Computed values

- clean (111) facet of Cu, reaction Ru(EtCp)2 → C14H17Ru* + H* (by C-H scission; Ru(EtCp)2 = bis(ethylcyclopentadienyl)ruthenium) at a full inhibitor layer of butanoic acid (bound by nPrCOOH → C4H7O2* + ½ H2; 6.1 per nm²), less one molecule per cell,, 1.48 nm² cell: optB88-vdW//r2SCAN+rVV10 (remark: not checked against measurements; the inhibitors move aside, over an unknown barrier) ΔE<sub>rxn</sub> (separated reactants → adsorbed products) 1.23 eV
- 0.50 ML O/W(110) in the (2×1) phase (3-fold hollow sites), reaction Mo(CO)6 → Mo(CO)5* + CO*, 1.13 nm² cell: rev-vdW-DF2//r2SCAN+rVV10 (remark: not checked against measurements) energy of the adsorbed products relative to the separated reactants, with surface annealing -1.00 eV
- pristine (100) surface of TiN, reaction CH3O3S* → CH3O2S* + O* at a full inhibitor layer of methanesulfonic acid (bound by MeSO3H → CH3SO3* + ½ H2; 5.6 per nm²), 1.78 nm² cell: r2SCAN+rVV10 (remark: this method missed its lab check on layers' densities and losses; the products may lie far above their lowest places) reaction energy to the adsorbed products 1.74 eV
- dimerized (100) face of Si<sub>0.5</sub>Ge<sub>0.5</sub> (2×1 reconstruction, every dimer atom singly H-terminated), reaction Ge-H* + SiH3Cl → Ge-Cl* + SiH4, 1.22 nm² cell: optB88-vdW//r2SCAN+rVV10 (remark: not checked against measurements; one random arrangement of the alloy) ΔE<sub>rxn</sub> (separated reactants → adsorbed products) -0.24 eV, ΔE, separated reactants → separated products -0.02 eV, energy required to desorb the gaseous product 0.22 eV
- clean (0001) facet of Co, reaction [C4H7O]* + MoCl5 → Cl* + [C4H7O]MoCl4* at a full inhibitor layer of butanal (bound by butanal → C4H7O* + ½ H2; 6.1 per nm²), less one molecule per cell,, 1.47 nm² cell: r2SCAN+rVV10 (remark: not checked against measurements; the reference layer relaxed to a lower form) ΔE<sub>rxn</sub> (separated reactants → adsorbed products) -1.55 eV
- amorphous MoO<sub>3</sub> with 4.1 OH/nm² (native-oxide model for Mo) after O-H* + MoO<sub>2</sub>Br<sub>2</sub> → O-MoO<sub>2</sub>Br* + HBr, reaction MoO2Br* + H2 → MoHOBr(OH)*, 1.46 nm² cell: optB88-vdW//r2SCAN+rVV10 (remark: not checked against measurements; one patch of a glass that a learned potential made; the precursor's own reaction is doubtful; the reference surface relaxed to a lower form) ΔE<sub>rxn</sub> (separated reactants → adsorbed products) 0.46 eV
- amorphous HfO<sub>2</sub> surface with an OH density of 6.7 nm⁻², reaction O-H* + MoO2Cl2 → O-MoO2Cl* + HCl at a full inhibitor layer of bis(dimethylamino)dimethylsilane (bound by SiMe2(NMe2)2 + H* → SiC4H12N* + C2H7N; 1.7 per nm²), 1.19 nm² cell: rev-vdW-DF2//r2SCAN+rVV10 (remark: not checked against measurements; one patch of a glass that a learned potential made) ΔE, separated reactants → separated products -0.70 eV
- β-Si3N4(0001) with 6.0 OH and 6.0 NH per nm², carrying the product of O-H* + Ru(cymene)(chd) → O-Ru(cymene)(chd·H)*, reaction Ru(cymene)(chd·H)* + H2 → RuH(cymene)(chd·H)* + H* (with that H on an atom that held the fragment), 1.50 nm² cell: HSE06-D3(BJ)//r2SCAN+rVV10 (remark: not checked against measurements; a product has no bond to the surface, and might desorb; other bonds change too; the slab has a lower form) energy of the adsorbed products relative to the separated reactants, with surface annealing -0.55 eV